formula & symmetry & case & method & remark & result \\
\hline
Si(111) surface covered with adsorbed hydrogen & - & reaction GeCl2(g) + H* → GeHCl2* (insertion in a surface bond) at a surface Si atom, slab model with a 1.15 nm² lateral cell & RPBE//r2SCAN+rVV10 & not checked against measurements & adsorption energy before reaction (negative if bound) 0.09 eV; reaction energy (from the separated reactants to the product) -0.04 eV \\
P_Se-substituted γ-InSe (R3m) at an P fraction of 6.25% on the Se site, 1.1×10²¹ cm⁻³ & - & bulk layered, fixed cell of the undoped crystal (r2SCAN+rVV10), periodic neutral dopants, lower-half site (along z) with 3 In nearest neighbors, 3m site, SOC excluded & TASK on r2SCAN+rVV10 geometries & not checked against measurements; another form is close in energy, and other methods may prefer it & spectral weight kept by the unfolded band (at the Fermi surface) 58 %; share of the band on P (at the Fermi surface) 23 %; share of the band on the replaced atom before doping (at the Fermi surface) 4.5 % \\
SiH$_{3}$N(CH$_{3}$)$_{2}$(ads) on (Co,Si)-terminated CoSi(100) with Cl preadsorbed at 8.5 nm⁻² & - & slab area 1.17 × 10⁻¹⁴ cm² per cell & rev-vdW-DF2 & the surface itself rearranges & C-N bond length within the adsorbate 1.45 Å; N-Si bond length within the adsorbate 1.74 Å; longest Si-H bond length within the adsorbate 1.50 Å \\
rutile GeO2 & P42/mnm & Al on Ge's site next to Ga on Ge's site, charge -1, spin 1/2, about Cs symmetry, nucleus: Ga with 6 O at 1.89 to 2.05 Å, part of the defect, 2.05 Å from the atom with the most spin & DD-PBE0 on HSE06 geometries & the isotropic part lacks core polarization & isotropic ⁶⁹Ga hyperfine coupling a -37.5 MHz; axial ⁶⁹Ga hyperfine coupling b (A∥ = a + 2b) -0.62 MHz \\
a-InZnO (In:Zn = 2:1) & - & O atom (of a hydroxyl; neighbours Zn at 2.14 Å (which has 5 O), In at 2.17 Å (6 O), In at 2.22 Å (6 O); H at 0.980 Å; 0.98 Å from the defect) at interstitial H (charge +1; as a hydroxyl; nearest metals In at 2.6 Å, In at 2.6 Å, Zn at 2.7 Å, Zn at 2.8 Å and Zn at 3.0 Å), broadening = 1 eV, energy calibrated to expt. ZnO peak & LAK with a full core hole on r2SCAN geometries & such values missed their lab check; a learned potential made the glass; includes a lasting rearrangement of the glass & onset of the O K-edge absorption (where the cross-section reaches 0.25 Mb) 533.72 eV; centroid of the O K-edge absorption (over 528 to 548 eV) 539.21 eV; peak energy of the O K-edge absorption (1st of 2 peaks) 536.3 eV; peak energy of the O K-edge absorption (2nd of 2 peaks) 541.5 eV \\
α-GaN & - & $\mathrm{V_{N}}$–$\mathrm{Be_{Ga}}$ pair, defect charge 0, point group C3v & r2SCAN & - & mean distance from Be to 3 N neighbours (for the defect's Be) 1.708 Å; net spin moment 0 μB \\
θ-Al2O3 & C2/m & Hf on Al's site next to N on O's site, in its lowest form at each charge & DD-r2SCAN & not checked against measurements & relaxation volume (charge 0) 13.1 Å³; slope of the formation energy with tensile biaxial strain in the (001) plane (charge 0) -298 meV/%; slope of the formation energy with tensile strain under uniaxial stress along [100] (charge 0) -86 meV/% \\
m-ZrO$_{2}$ & - & $\mathrm{La_{Zr}}$ center, net magnetization 2 μB (q = +1), 1 μB (q = 0) & r2SCAN & the same atoms are lower as another defect; one charge would lose its carrier to a band; such values missed their lab check & effective phonon energy (charge +1, along the +1/0 configuration coordinate) 25 meV; relaxation energy (charge 0, from the geometry of charge +1) 0.96 eV; Huang Rhys factor (charge 0, from the geometry of charge +1) 22; effective phonon energy (charge 0, along the +1/0 configuration coordinate) 37 meV; emission width at 0 K (electron capture at charge +1) 0.48 eV \\
rutile MgF2 & P42/mnm & Se on F's site & HSE06 & the host's gap may be too narrow; not checked against measurements & transition level above valence band (0/-1) 5.84 eV; transition level below conduction band (0/-1) 3.63 eV \\
zinc-blende GaSb & F$\bar{4}$3m, no. 216 & $\mathrm{V_{Sb}}$–$\mathrm{Si_{Sb}}$ pair, charge +2, atom: Sb with 4 Ga at 2.60 to 2.69 Å, 4.4 Å from the defect & PBEsol ΔSCF on r2SCAN geometries & such values missed their lab check, which had only other elements; one k-point can split like atoms by about 0.3 eV & core-level Sb 3d binding-energy shift (relative to the perfect crystal) 0.44 eV \\
amorphous Ga-Zn oxide (Ga:Zn = 2:1) & - & O atom (neighbours Ga at 1.87 Å (which has 4 O), Ga at 1.89 Å (4 O), Ga at 1.92 Å (5 O)), defect-free, quenched sample 6 & r2SCAN & not checked against measurements; a learned potential made the glass & initial-state O 1s binding-energy shift (relative to its element's mean in the defect-free film) 0.46 eV \\
the first transition state in the aqueous cleavage of the Si-O bond of Si(CH3)(OH)2-OSiH3 (a cluster model of a low-k organosilicate) by H3PO4 & - & 1 further explicit water, etchant at 1 mol/L, associative path; at this point: Si-O forms and H transfer & B3LYP-D4/C-PCM & - & Si-O distance (bond to the leaving group) 1.786 Å; magnitude of the imaginary frequency 111 cm-1; Si-O distance (forming bond) 2.434 Å; angle between the forming bond and the bond to the leaving group 170 degrees \\